{"compound": "Zr3S2Se4", "system": "neutral S-on-Se antisite defect (site 2 of 2) in a sheet, 27-atom cell", "method": "rev-vdW-DF2", "electron affinity χ [eV]": 5.4}
{"compound": "MoSi2O6", "space_group": "C2/c", "system": "(001) surface, 9.7 Å film", "method": "r2SCAN", "electron affinity χ [eV]": 6.8}
{"compound": "AuGaS2", "space_group": "R-3m", "system": "(11-20) surface, 3.6 Å film", "method": "HSE06", "electron affinity χ [eV]": 3.4}
{"compound": "indium gallium selenide InGaSe3", "space_group": "P21/m", "system": "freestanding sheet, 2 layers", "method": "GAM", "electron affinity χ [eV]": 4.6}